Calculated properties

- CoNi2PdSi8 [Pmm2]: DFT (LDA) (remark: doubtful: it includes the strain energy of another functional's geometry) energy of mixing from CoNi3Si8 and CoPd3Si8 in the Pmmm structure 12.53 meV/atom